Within HSE06, the Li-Li pair (Liᵢ–Li_{Ga}) in alpha-GaN (charge +1, spin 1, about Cs symmetry, nucleus: Ga with 4 N at 1.91 to 1.98 Å and 1 Li at 2.63 Å, 1.98 Å from the atom with the most spin, mean of 2 alike) (remark: the isotropic part lacks core polarization) is found to have an isotropic ⁶⁹Ga hyperfine coupling a of -47.6 MHz and an axial ⁶⁹Ga hyperfine coupling b (A∥ = a + 2b) of 0.94 MHz. Within r2SCAN on HSE06 geometries, a Re substitutional on Ga (Re_{Ga}) in monoclinic Ga₂O₃ (charge +3, spin 1/2, on the Ga site with 6 O at a mean 2.00 Å, about Cs symmetry, nucleus: Ga with 4 O at 1.80 to 1.99 Å, 3.44 Å from the atom with the most spin) (remark: the isotropic part lacks core polarization; in a test radical the isotropic part was over 25% off the all-electron value) is found to have an isotropic ⁶⁹Ga hyperfine coupling a of 7.90 MHz and an axial ⁶⁹Ga hyperfine coupling b (A∥ = a + 2b) of 0.40 MHz.